r2SCAN meta-GGA gives Pt2Au4Ga [I4/mmm] a current spin polarization (I$_{maj}$ − I$_{min}$)/(I$_{maj}$ + I$_{min}$) of 0.00 %, a lowest plasma frequency ω$_p$ along any direction of 7.23 eV, a maximum plasma frequency over all directions of 8.20 eV, a ρ × λ of 10.8 10⁻¹⁶ Ω m², a resistivity × electron MFP, best axis of 9.6 10⁻¹⁶ Ω m² and a ρ$_{0λ}$ along the worst transport axis of 11.4 10⁻¹⁶ Ω m².

HSE06 hybrid DFT gives WB$_6$C$_6$N$_6$ [R$\bar{3}$] a computed bandgap energy of 0.00 eV.

r2SCAN meta-GGA gives Al$_5$Pt$_3$Y$_2$ [Cmc2$_1$] a width of the hyperbolic energy window of 0.00 eV, a CIELAB chroma C*$_{ab}$ of 4, a lightness index L* of 74, a colour coordinate a* of 2, a b* of 4 and a lowest plasma energy E$_p$ over electric-field directions of 1.76 eV.

HSE06 hybrid DFT gives TaTiSrTl$_5$Se$_8$ [P2] a computed lowest direct bandgap of 2.50 eV and a computed band gap with SOC of 2.30 eV.

r2SCAN+U predicts that CoTiTa2O8 [C2/m] has a computed bandgap energy of 2.32 eV.

r2SCAN disordered spins gives Mn$_2$Ge [P$\bar{6}$2m] (transition: Curie) a mean-field T$_C$ from the disordered local moment (DLM) state of 805 K.

r2SCAN meta-GGA predicts that Hf2CoCuSn2 [P-42c] has a ρ of 10.44 g/cm3, a decomposition energy (negative if stable) of -69 meV/atom and an E$_{coh}$ per atom of 5.09 eV/atom.

r2SCAN+rVV10 gives the (001) surface of Cd4Sb3As [P21] a surface energy of 0.55 J m-2.

Boltzmann equation in the hybrid HSE06 predicts that AlGaO$_3$ [R$\bar{3}$] (temperature: 300) has an average lattice thermal conductivity at 300 K from the Boltzmann transport equation (HSE06) of 15.71 W/m·K, a smallest principal value of the lattice thermal conductivity tensor at 300 K (HSE06) of 15.0 W/m·K, an anisotropy factor κ$_{lat}$(max)/κ$_{lat}$(min) at T = 300 K from the BTE with the HSE06 hybrid functional of 1.14, a mean ratio of phonon linewidth to phonon frequency at 300 K from the Boltzmann equation with HSE06 force constants of 1.30 % and a coherence fraction κ$_C$/κ$_L$ at 300 K (HSE06, BTE) of 3.00 %.

r2SCAN+rVV10 gives AlTlO$_2$ [R32] a ρ of 7.48 g/cm3, a decomposition energy (negative if stable) of -2 meV/atom and an E$_{coh}$ per atom of 5.31 eV/atom.

r2SCAN with the gap of HSE06, with independent particles gives Al$_3$Ga$_2$SeI$_8$Br [P1] an imaginary part of the film's refractive index at 193 nm of 1.15 and a refractive index n of the film at 193 nm of 2.15.

HSE06 hybrid DFT predicts that Ti$_3$PbO$_7$ [P2$_1$/m] has a computed lowest direct bandgap of 3.79 eV, a computed band gap with SOC of 3.42 eV, a ρ of 5.77 g/cm3 and a decomposition energy (negative if stable) of -3 meV/atom. When it is measured, the density is 5790 kg/m³ (monoclinic).

DFT-LDA predicts that SnNb$_6$As [F4$_1$32] has a magnetic moment per atom of 0.00 Bohr magnetons per atom.

r2SCAN meta-GGA gives Rh$_2$H [R$\bar{3}$m] a current spin polarization (I$_{maj}$ − I$_{min}$)/(I$_{maj}$ + I$_{min}$) of -19 %, a lowest plasma frequency ω$_p$ along any direction of 7.03 eV, a maximum plasma frequency over all directions of 8.01 eV, a ρ × λ of 4.4 10⁻¹⁶ Ω m², a resistivity × electron MFP, best axis of 4.1 10⁻¹⁶ Ω m² and a ρ$_{0λ}$ along the worst transport axis of 5.1 10⁻¹⁶ Ω m².

r2SCAN+rVV10 predicts that SnCd$_5$Li$_6$Sb$_4$ [I$\bar{4}$] has a computed bandgap energy of 0.72 eV.

r2SCAN+rVV10 gives a (001)-oriented surface of DyCsSb$_2$Se$_5$ [Pnma] (remark: 4f levels left out) a VBM depth below vacuum of 5.20 eV.